crystal & system & theory & remark & log10 of the uptake rate on NH-covered TiN over that on HfO2 (150 °C) & log10 of the uptake rate on NH-covered TiN over that on HfO2 (250 °C) \\
\hline
TiN(111), with a full layer of NH in the places of the next N versus amorphous HfO2 with 6.7 OH per nm² & initial uptake of tetrakis(dimethylamido)hafnium after the inhibitor (dimethylamino)trimethylsilane (100 Pa; a layer with a one-molecule gap in each cell wherever it stays), partial pressure of the precursor: 10 Pa & transition-state theory on rev-vdW-DF2//r2SCAN+rVV10 (no better than guessing on published processes) & this method missed its lab check on sticking probabilities; first steps on ideal surfaces, not a film's selectivity; one patch of a glass that a learned potential made; this approach missed its lab check on selectivity; uptake on HfO2 is rough & -7.3 & -5.8 \\